{"formula": "Ca2GeS4", "sg": "No. 62", "xc": "r2SCAN+rVV10", "Ge 4s orbital occupancy per atom": 1.2, "occupied Ge 4s band centre relative to the VBM [eV]": -9.49, "Ge 4p orbital occupancy per atom": 2.2, "S 3p orbital occupancy per atom": 5.0, "occupied S 3p band centre relative to the VBM [eV]": -1.43}
{"formula": "ZnSc6P2Se3", "sg": "No. 12", "xc": "DFT-r2SCAN", "Se 4p orbital occupancy per atom": 4.8, "occupied Se 4p band center relative to the Fermi level [eV]": -4.59}
{"formula": "V2O3F3", "sg": "No. 5", "xc": "DFT-HSE06", "calculated smallest direct band-gap energy E_g,dir [eV]": 2.78}
{"formula": "Au2ZrSc", "sg": "No. 6", "xc": "DFT-r2SCAN", "bare intraband plasma frequency ħω_p [eV]": 3.19, "lowest principal unscreened plasma frequency [eV]": 2.00, "lowest plasmon energy ħω_pl [eV]": 13.17, "plasmonic quality factor −ε_1/ε_2 at 633 nm": 0.11, "α_s (opaque sample) [%]": 44, "visible light transmittance of a 10 nm film [%]": 30}